We ran r²SCAN on HSE06 geometries on the (Li_{Al} + Sc_{Al}) complex in aluminum nitride (AlN) (charge 0, spin 1, about Cs symmetry, nucleus: N with 2 Al at 1.83 Å, 1 Li at 1.96 Å and 1 Sc at 2.02 Å, 3.17 Å from the atom with the most spin) (remark: in a test radical the isotropic part was over 25% off the all-electron value) and found that its isotropic hyperfine parameter A_iso of ¹⁴N is 8.52 MHz and its ¹⁴N anisotropic hyperfine constant b (A∥ = a + 2b) is 4.79 MHz.
When the (C_{B} + Mg_{B}) complex in hexagonal BN (at the measured lattice, charge +1, spin 1/2, about C1 symmetry, nucleus: N with 2 B at 1.40 to 1.41 Å and 1 Mg at 1.94 Å, 2.66 Å from the atom with the most spin) is calculated with r²SCAN on HSE06 geometries (remark: in a test radical the isotropic part was over 25% off the all-electron value), the isotropic hyperfine parameter A_iso of ¹⁴N is 44.4 MHz and the ¹⁴N anisotropic hyperfine constant b (A∥ = a + 2b) is 14.7 MHz.